{"compound": "clean (110)-oriented InAs surface", "system": "reaction PH3(g) → PH2* + H* (dissociative adsorption; PH2 goes to the In atom and H to the As atom) at two bonded surface atoms (bare In and bare As), 1.57 nm² cell", "method": "r²SCAN+rVV10", "length of the new P-In bond in the product [Å]": 2.53, "length of the new H-As bond in the product [Å]": 1.51}